{"formula": "Pd3Cu2In", "sg": "Cmmm, No. 65", "xc": "DFT-PBEsol", "remark": "without LO-TO splitting", "highest Γ-point phonon frequency [1/cm]": 224}
{"formula": "RbNaMgO2", "sg": "C2/c, No. 15", "xc": "DFT-PBEsol", "Debye temperature from elastic constants [K]": 282.8}
{"formula": "Mo3Cr4", "sg": "I4/mmm", "case": "(110) surface, 6.3 Å film", "xc": "hybrid DFT (HSE06)", "work function Φ [eV]": 4.74}
{"formula": "tetradymite-type Sb2SeTe2", "case": "In replacing Sb, substitution level 1/14", "xc": "r²SCAN+rVV10", "remark": "doubtful: it includes the strain energy of another functional's geometry", "substitutional energy [eV]": -0.76}
{"formula": "Ca4BiTe2I", "sg": "I4/mmm", "case": "neutral I-on-Ca antisite (next to 2 Bi, 2 I and 2 Te), 32-atom cell, from the pure elements", "xc": "SevenNet-0 (machine-learned potential)", "defect formation energy [eV]": 1.58}
{"formula": "CoNi5(101) surface", "sg": "P4/mmm, No. 123", "case": "thickness t = 9.5 Å", "xc": "hybrid DFT (HSE06)", "remark": "doubtful: the cells may be in different spin or electronic states, so their differences needn't come from the stated change", "net magnetization [Bohr magnetons per atom]": 1.06}
{"formula": "Cs3RbBi4H4", "sg": "P1, No. 1", "xc": "DFT (r2SCAN)", "mean atomic volume [Å³ per atom]": 36.6}
{"formula": "BaPdS2", "sg": "Cmcm, No. 63", "case": "O replacing S, substitution level 1/16", "xc": "DFT (r2SCAN)", "lattice parameter a [Å]": 6.803, "lattice constant b [Å]": 10.57, "lattice constant c [Å]": 5.675, "average bond length at the dopant site (2 nearest neighbors) [Å]": 2.087, "relative change in mean atomic volume [%]": -1.243}
{"formula": "MgZn4Se5", "sg": "I-4, No. 82", "case": "neutral Se vacancy (next to 1 Mg and 3 Zn), 30-site supercell, all Δμ = 0 relative to the elemental phases", "xc": "DFT (r2SCAN)", "defect formation energy [eV]": 3.94}
{"formula": "Ca6LaTe8", "sg": "I4/mmm, No. 139", "case": "neutral Te vacancy (6-fold site), calculated in a cell of 30 atoms", "xc": "r²SCAN+SOC", "density of states within about 0.4 eV of the Fermi energy [states/eV per atom]": 0.024}
{"formula": "YNbO4", "sg": "P2/c, No. 13", "xc": "hybrid DFT (HSE06)", "lattice parameter a [Å]": 5.096, "lattice constant b [Å]": 5.434, "lattice constant c [Å]": 5.294}
{"formula": "Mg3IrAu2", "sg": "P4/mmm", "case": "(110) surface, 13.4 Å film", "xc": "DFT (r2SCAN)", "work function Φ [eV]": 4.19}
{"formula": "Zr12AgAl3", "sg": "P4/mmm, No. 123", "xc": "DFT-PBEsol", "density of states within about 0.4 eV of the Fermi energy [states/eV per atom]": 0.910}
{"formula": "Co2Cu3Al2(11-20) surface", "sg": "R3m, No. 160", "case": "thickness t = 6.5 Å", "xc": "DFT-PBEsol", "remark": "doubtful", "spin polarization ratio near the Fermi energy [%]": -46.96}
{"formula": "Ta3W3Mo", "sg": "R3m", "case": "neutral Ta vacancy (next to 2 Ta and 6 W), 28-atom cell", "xc": "optB88-vdW", "density of states within about 0.4 eV of the Fermi energy [states/eV per atom]": 0.687}
{"formula": "Mn2AlGa5", "sg": "C222, No. 21", "xc": "DFT (r2SCAN)", "net magnetization [Bohr magnetons per atom]": 0.79}